LAK on r2SCAN geometries gives an O atom (bonded to 3 In at 2.05 to 2.20 Å) in amorphous phase of InGaZnO4 (3 K/ps quench) (melt-quench model no. 3, without defects) (remark: such values missed their lab check; a learned potential made the glass) a ¹⁷O quadrupole coupling constant (C_Q) of 3.09 MHz.